Computed values

With r²SCAN, we obtain for trigonal silver gold fluoride (AgAuF6) (space group P312, No. 149) a mean atomic volume of 14.7 Å³/atom.
With r²SCAN, we obtain for tetragonal intermetallic HfTi2Ga4 (space group I4/mmm, No. 139) a mean atomic volume of 16.4 Å³/atom.
With r2SCAN+rVV10, we obtain for monoclinic potassium lithium thorium selenide (K2Li2ThSe4) (space group C2/m, No. 12) a mean atomic volume of 26.8 Å³/atom.
Calculations on cubic Ni4N with r²SCAN yield a mean atomic volume of 10.1 Å³/atom.